First-principles data

1. CsMgH3 [Pmmn]: r2SCAN mean energy to give off all its H2 1.13 eV per molecule, mass that it can give off as H2 1.89 %
2. lithium niobium hydride Li$_{2}$NbH$_{6}$ [P-62m, no. 189]: r2SCAN mean energy to give off all its H2 0.96 eV per molecule, mass that it can give off as H2 5.36 %
3. barium nickel hydride BaNiH$_{4}$ [Cmcm, no. 63]: r2SCAN mean energy to give off all its H2 1.26 eV per molecule, mass that it can give off as H2 2.02 %
4. sodium gallium hydride Na$_{2}$GaH$_{5}$ [C2/c, no. 15]: r²SCAN+rVV10 (remark: the crystal is unstable) mean energy to give off all its H2 0.16 eV per molecule